DFT (PBE) run on Cu2SbBr in P3m1 finished: volume = 23.6 Å³/atom
PW91 run on Mg5ZnO6 in C2/m, -3.6% uniaxial strain along [100] finished: calculated band gap = 3.71 eV
DFT (PBE) run on CaSrHf2O6 in Pmm2 finished: mean electron effective mass = 0.65 m_e
r2SCAN meta-GGA run on cubic CaO6SrTi2 in Fm-3m finished: calculated band gap = 2.30 eV
DFT (PBE) run on rhombohedral AgCo in R-3m (remark: doubtful: it includes the strain energy of another functional's geometry) finished: formation energy = 0.46 eV/atom
PBE+D3(BJ) run on CuAlO2 in P4/mmm finished: lowest optical phonon at the zone centre (negative if imaginary) = -337.2 cm⁻¹
DFT-LDA run on lead monoselenide, 2D slab, both in-plane lattice constants changed by -2% finished: lowest optical phonon at the zone centre (negative if imaginary) = 40.65 cm⁻¹
GW (G0W0@PBE) run on tetragonal ClLaTe in P4/nmm finished: calculated band gap = 1.32 eV
DFT (PBE) run on tetragonal Cd2SSe in P4/mmm finished: shear modulus (Hill average) = 30.67 GPa, Young's modulus (Hill average) = 79.64 GPa, elastic constant C11 = 105.0 GPa, elastic constant C12 = 48.54 GPa, elastic constant C13 = 43.72 GPa, elastic constant C33 = 110.2 GPa
PET-MAD-S 1.6+D3(BJ) (machine-learned potential) run on tetragonal InN2Sc in P4/mmm finished: energy relative to the Cm order = 8.853 meV/atom
DFT-LDA run on trigonal Re2S3Te in P3m1 (remark: doubtful: it includes the strain energy of another functional's geometry) finished: formation energy = -0.30 eV/atom
GFN1-xTB (tight binding) run on PbSi4C7 in P-6 finished: volume = 14.6 Å³/atom